Calculated properties

Within r²SCAN, Rb2Pb(SeO4)2 (R-3m) is found to have an effective mass of holes in the a–b plane of 2.1 mₑ and an effective mass of holes in the c direction of 21 mₑ.

Within r²SCAN, K3PdIn3O8 (R-3m, no. 166) is found to have an effective mass of holes in the a–b plane of 1.4 mₑ and an effective mass of holes in the c direction of 7.4 mₑ.

Within r2SCAN+rVV10, Rb2GaSb2 (Pnma, no. 62) is found to have an a-axis hole effective mass of 0.97 mₑ, an effective mass of holes in the c direction of 4.4 mₑ and an effective hole mass parallel to b of 9.5 mₑ.

Within r2SCAN+rVV10, K3SnTe3 (P21/c) is found to have an effective hole mass along a direction tilted 6° from the normal to the b–c plane of 0.49 mₑ, an effective hole mass parallel to b of 0.96 mₑ and a m* of holes at 6° from the c-axis of 4.9 mₑ.

Mg7Mn5O12 (P3m1, no. 156) was studied in r2SCAN+U, where its effective mass of holes in the a–b plane equals 4.8 mₑ.

Rb3LaPu2S6 (C2/m) was studied in r2SCAN+rVV10, where its m* of holes at 2° from the a-axis equals 5.1 mₑ and its effective hole mass parallel to b equals 14 mₑ.

C6H4N2O6 (P2_1/c, no. 14) was studied in r2SCAN+rVV10, where its a-axis hole effective mass equals 2.1 mₑ, its effective hole mass parallel to b equals 2.1 mₑ and its effective mass of holes in the c direction equals 40 mₑ.

PuHO (P4/nmm, no. 129) was studied in r²SCAN, where its effective mass of holes in the a–b plane equals 2.8 mₑ and its effective mass of holes in the c direction equals 1.7 mₑ.

Within r2SCAN+rVV10, C9H10N2S2 (P-1, no. 2) is found to have a hole mass 6° off [01−1] of 0.85 mₑ and a m* of holes at 8° from the a-axis of 6.1 mₑ.

CaMgSnO4 (Imma, no. 74) was studied in r²SCAN, where its a-axis hole effective mass equals 1.5 mₑ, its effective mass of holes in the c direction equals 3.5 mₑ and its effective hole mass parallel to b equals 6.3 mₑ.

Within r2SCAN+rVV10, Hg(ClO4)2·6H2O (P-3m1, no. 164) is found to have an effective mass of holes in the c direction of 6.9 mₑ.

Within r²SCAN, Al2O3 (Pm) is found to have a m* of holes at 13° from the a-axis of 7.5 mₑ, an effective hole mass parallel to b of 7.8 mₑ and an effective hole mass along a direction tilted 13° from the normal to the a–b plane of 11 mₑ.

Na2RuCl6 (P2_1/c, no. 14) was studied in r²SCAN, where its m* of holes at 17° from the a-axis equals 3.7 mₑ and its effective hole mass along a direction tilted 17° from the normal to the a–b plane equals 19 mₑ.

Within r2SCAN+rVV10, Cs3SrCu2Br9 (P-3m1, no. 164) is found to have an effective mass of holes in the a–b plane of 1.3 mₑ and an effective mass of holes in the c direction of 2.6 mₑ.

Within r2SCAN+rVV10, C7H4AsF7N4S3 (P-1, no. 2) is found to have a hole mass 12° off [1−10] of 2.5 mₑ and a [110] hole mass of 5.0 mₑ.

Within r2SCAN+rVV10, chlorobenzoic acid (C7H5O2Cl) (P-1, no. 2) is found to have a m* of holes at 3° from the a-axis of 2.4 mₑ, a m_h* (5° from b*) of 9.2 mₑ and an effective hole mass along a direction tilted 8° from the normal to the a–b plane of 31 mₑ.

Within r²SCAN, CdGaPS (R3m, no. 160) is found to have an effective mass of holes in the a–b plane of 0.36 mₑ and an effective mass of holes in the c direction of 1.4 mₑ.

Within r²SCAN, SrTeO4 (I41/a) is found to have an effective mass of holes in the a–b plane of 6.9 mₑ and an effective mass of holes in the c direction of 15 mₑ.

CdGa4Sb4Se (R3m, no. 160) was studied in r2SCAN+rVV10, where its effective mass of holes in the a–b plane equals 0.27 mₑ and its effective mass of holes in the c direction equals 4.0 mₑ.

Cs2PoBr4Cl2 (I4/mmm, no. 139) was studied in r2SCAN+rVV10, where its effective mass of holes in the a–b plane equals 1.1 mₑ and its effective mass of holes in the c direction equals 31 mₑ.

KNaPuBr6 (P-31c, no. 163) was studied in r2SCAN+rVV10, where its effective mass of holes in the a–b plane equals 5.0 mₑ and its effective mass of holes in the c direction equals 5.0 mₑ.

Within r2SCAN+rVV10, BaSrPb2Br8 (Pmmm) is found to have an a-axis hole effective mass of 1.1 mₑ, an effective mass of holes in the c direction of 1.1 mₑ and an effective hole mass parallel to b of 1.2 mₑ.

Within r2SCAN+rVV10, C7H8OS2 (Pca21) is found to have an effective mass of holes in the c direction of 1.5 mₑ, an effective hole mass parallel to b of 3.0 mₑ and an a-axis hole effective mass of 24 mₑ.

Cd(CH4N2S)2(SCN)2 (P-1) was studied in r2SCAN+rVV10, where its m* of holes at 27° from the a-axis equals 6.2 mₑ, its hole mass 18° off [10−1] equals 8.1 mₑ and its m_h* (14° from b*) equals 11 mₑ.